Simulation summary

cyclo[C(C(C)(CH3))CHCHC(CH2)CHCH]* on Ru(0001)
functional: rev-vdW-DF2
remark: this method missed its lab check
formation energy (against CH4(g) and H2(g)): 7.07 eV

cyclo[C(CCH)CHCHCHCH] surface species on molybdenum (110)
functional: optB88-vdW//rev-vdW-DF2
remark: the same calculation in rev-vdW-DF2 missed its lab check
formation energy (against CH4(g) and H2(g)): 5.31 eV